Simulation summary

Compound  Case  Functional  Remark  Log10 of the rate per bond in s⁻¹ (in equilibrium with the gas at 1 bar, 25 °C)
Hf2Si2O5N2 in non-crystalline form  reaction Hf-O + H2 → Hf-H + H-O of one molecule with one Hf-O bond, for a single Hf–O bond of 2.33 Å chosen as representative, the attacked Hf having 5 O and 2 N nearest neighbours and the leaving O having 1 Si and 2 Hf, at 87° and 108° to the bond  transition-state theory on r²SCAN+rVV10  not checked against measurements; a learned potential made the glass; may be several orders of magnitude too high; the search is unsure in glasses with a metal; the attacked bond doesn't fully break; no tunnelling or back reaction  -23.5
SrTiO3 in non-crystalline form  reaction Sr-O + NH3 → Sr-NH2 + H-O of one molecule with one Sr-O bond, at one 2.5 Å bond picked as typical, with the attacked Sr bonded to 8 O, and the leaving O to 1 Ti and 4 Sr at angles of 87°, 95°, 104° and 105° to the bond  transition-state theory on r²SCAN+rVV10  not checked against measurements; a learned potential made the glass; other bonds change too; may be several orders of magnitude too high; the search is unsure in glasses with a metal; the attacked bond doesn't fully break; no tunnelling or back reaction  -23.8